r2SCAN+rVV10 predicts that trigonal RbMgScCl6 [P-31c] (remark: without LO-TO splitting) has a top optical phonon of 390 cm-1. DFT (r2SCAN) predicts that Mg6SnO8 [Fm-3m] (remark: without LO-TO splitting) has a top optical phonon of 637 cm-1. r2SCAN+U gives NiSeO4·H2O [C2/c] (remark: without LO-TO splitting) a top optical phonon of 3238 cm-1. r2SCAN+rVV10 predicts that hexagonal CsCdCl3 [P63/mmc] (remark: without LO-TO splitting) has a top optical phonon of 304 cm-1. DFT (r2SCAN) predicts that tetragonal SrLa3V4O16 [P-4m2] (remark: without LO-TO splitting) has a top optical phonon of 881 cm-1. DFT (r2SCAN) predicts that orthorhombic Ba2Ta2TeO10 [Pbca] (remark: without LO-TO splitting) has a top optical phonon of 873 cm-1. r2SCAN+rVV10 predicts that monoclinic Rb3BP2 [C2/c] (remark: without LO-TO splitting) has a top optical phonon of 1136 cm-1. DFT (r2SCAN) gives Mg2Se3O8 [C2/c] (remark: without LO-TO splitting) a top optical phonon of 867 cm-1. DFT (r2SCAN) predicts that tetragonal CaPdF4 [I4/mcm] (remark: without LO-TO splitting) has a top optical phonon of 518 cm-1. r2SCAN+U gives orthorhombic Mg14MnCrO16 [Pmmm] (remark: without LO-TO splitting) a top optical phonon of 634 cm-1. DFT (r2SCAN) gives rhombohedral Sr3BiRhO6 [R-3c] (remark: without LO-TO splitting) a top optical phonon of 537 cm-1. r2SCAN+rVV10 predicts that orthorhombic SrAg2SiSe4 [I222] (remark: without LO-TO splitting) has a top optical phonon of 415 cm-1. r2SCAN+U gives Ni2Si(P2O7)2 [C2/c] (remark: without LO-TO splitting) a top optical phonon of 1273 cm-1. DFT (r2SCAN) gives monoclinic Na3In(PO4)2 [C2/m] (remark: without LO-TO splitting) a top optical phonon of 1170 cm-1. DFT (r2SCAN) gives monoclinic hafnium selenite [P2_1/c] (remark: without LO-TO splitting) a top optical phonon of 936 cm-1. PBEsol+U gives monoclinic TiNbO4 [P2_1/c] (remark: has imaginary modes; without LO-TO splitting) a top optical phonon of 822 cm-1.